First-principles data

Q: What does r2SCAN meta-GGA give for ScAl6GaAs8 (space group P3m1, No. 156)?
A: The formation energy is -0.64 eV/atom.